chalcopyrite CdSnP2 (I-42d) / hybrid DFT (HSE06) / calculated band gap 1.08 eV [experiment: band gap 1.17 eV (chalcopyrite, direct, lowest interband transition A)]
Ru-Al compound RuAl2 (P-3m1, trigonal), (10-10)-oriented surface, d_slab = 4.9 Å / DFT (r2SCAN) (remark: doubtful: it includes the strain energy of another functional's geometry) / E_surf 1.64 J m⁻²
GaAlO3 (gallium aluminum oxide) (Cc, monoclinic), (010)-oriented surface, d_slab = 8.4 Å / DFT (PBE) (remark: doubtful: it includes the strain energy of another functional's geometry) / E_surf 1.09 J m⁻²
spinel Ge3N4, neutral Ge vacancy (6-fold site), supercell of 28 atoms, under germanium-rich conditions / PBE+D3 (remark: doubtful: it includes the strain energy of another functional's geometry) / defect formation enthalpy ΔHf 7.62 eV